We ran rev-vdW-DF2 on an ordered monolayer of the phosphonic acid C12H11O3P (R-PO(OH)2 → RPO3H* + H*, R = biphenyl-4-yl, H* on a surface anion) on clean α-Al2O3(0001) surface (5.11 molecules/nm², 2 per cell) (remark: this kind of calculation missed its lab check; such changes were mostly too negative; protons moved, so the layer isn't quite the equation's product; includes a rearrangement of the surface) and found that its change in work function on coating (the step in the vacuum level, with no band bending) is -0.26 eV.
When an In atom (bonded to 3 N, and to 2 O of the surface) of intact adsorbed In(NMe2)3 on bare a-InGaZnO4 (adsorption density 0.86 nm⁻²) is calculated with HSE06 ΔSCF on r²SCAN+rVV10 geometries (remark: its lab check passed, but had no case like this; one small patch, and a learned potential made the glass; its calibration, in a metal, may not carry over), the core-level In 3d5/2 binding energy (from the vacuum level of the adsorbate-free surface, calibrated to one measured line) is 450.84 eV.
When polar orthorhombic HfO2 (space group 29) with a cation-site Sn fraction of 6.25% ((111) growth plane, 0% biaxial strain, disorder represented by a single quasi-random Hf30Sn2O64 supercell) is calculated with r²SCAN+rVV10 (remark: not checked against measurements), the mean static permittivity (at fixed strain) is 20.8, the static permittivity normal to the film (at fixed strain) is 20.6, the mean optical permittivity is 4.73, the static permittivity along the long axis a (at fixed strain) is 18.4, the static permittivity along b (at fixed strain) is 22.4 and the static permittivity along the polar axis c (at fixed strain) is 21.7.
We ran PBEsol on r²SCAN+rVV10 geometries on a free-standing (111) film of 5 cation layers cut from monoclinic (P21/c) HfO2 (in-plane lattice relaxed, with areas as cut, bare) (remark: not checked against measurements) and found that its surface energy (mean of both faces) is 1.34 J/m2, its energy relative to the bulk monoclinic (P21/c) phase is 408.0 meV per cation and its magnitude of the difference between its faces' vacuum levels is 0.00 eV.
When an In atom (neighbours O at 2.03, 2.09, 2.10, 2.19 and 2.28 Å; nearest metal Zn at 3.12 Å; 4.41 Å from the defect) at an O vacancy holding two H (charge +1; as H2; the missing O was bonded to 3 Ga; nearest metals Ga at 1.9 Å, Ga at 2.4 Å, Ga at 2.8 Å, Ga at 3.0 Å and Ga at 3.2 Å) in amorphous mixed oxide of indium, gallium and zinc in the atomic proportions 1:4:1 is calculated with HSE06 on r²SCAN geometries (remark: a learned potential made the glass; this form is never the stable one in HSE06), the net s spin on the atom (in its PAW sphere) is 0.003 electrons, the net p spin on the atom (in its PAW sphere) is 0.002 electrons and the net d spin on the atom (in its PAW sphere) is 0.001 electrons.
We ran rev-vdW-DF2//r²SCAN+rVV10 on Hf(OEt)4 adsorbed on amorphous SiO2 with 4.1 Si-CH3 per nm² (undissociated, 0.34 molecules/nm²) (remark: not checked against measurements; one small patch, and a learned potential made the glass; counts from the monomer, though the vapour can be largely dimers) and found that its adsorption energy (negative if bound) is -0.78 eV.
We ran LC-ωPBE-D3(BJ)/SMD//B3LYP-D4 on the aqueous cleavage of the Si-H bond of Si-H on the dimer of a nine-atom cage cut from Si(100) and capped with H (a cluster model of silicon) by F⁻ (extra explicit waters: 3, etchant: 1 M, mechanism: associative) (remark: this method missed its lab check; the change with temperature is unreliable; B3LYP-D4 and ωB97M-V disagree, so the saddle may be misplaced; a lower path may exist) and found that its log10 of the Eyring rate per bond in s⁻¹ (80 °C, 1 mol/L of etchant) is -13.6.
We ran scalar-relativistic r²SCAN on an isolated system of one neutral argon atom and one neutral molybdenum atom (lowest potential curve found, separated-atom asymptote set to zero) (remark: not checked against measurements) and found that its interaction energy (0.25 Å apart) is 8149.7 eV, its interaction energy (0.3 Å apart) is 5380.5 eV, its interaction energy (0.35 Å apart) is 3753.9 eV, its interaction energy (0.4 Å apart) is 2620.4 eV, its interaction energy (0.45 Å apart) is 1868.8 eV and its interaction energy (0.5 Å apart) is 1375.6 eV.
We ran G0W0@r²SCAN + r²SCAN relaxation energies on the point defect C_Al in ScAl7N8 (space group Cm, monoclinic) (ordered alloy, Wyckoff position 2a, coordinated by 4 N at an average distance of 1.91 Å) (remark: the host's gap may be too narrow; not converged with the cell's size; not checked against measurements) and found that its transition level above valence band (+1/-1) is 3.66 eV and its transition level above valence band (-1/-2) is 5.44 eV.
When the reaction Hf* + 4 F* + HCl(g) → Hf vacancy + HfF3Cl(g) + HF(g) at a top Hf atom (originally bonded to 6 F) on amorphous HfF4 (1.39 nm² cell) is calculated with rev-vdW-DF2//r²SCAN+rVV10 (remark: r2SCAN+rVV10 missed its lab check on which materials etch; one site of one small amorphous model), the overall reaction energy per atom removed is 2.43 eV.
We ran HSE06 on Ni on Si's site in diamond cubic Si (space group Fd-3m) (remark: a further charge may be stable; this method missed its lab check) and found that its highest stable charge is 0.00 e and its lowest stable charge is -1 e.
We ran LDA on a perovskite SrTiO3/CaHfO3 (001) superlattice (1 and 1 cation planes in turn, stress-free, space group Pc, pseudocubic axes a ≤ b) (remark: not checked against measurements; the cell is polar, so this may be a frozen ferroelectric's response; omits the quantum motion that keeps real SrTiO3 non-polar) and found that its ionic polarization from formal charges is 17.7 μC/cm².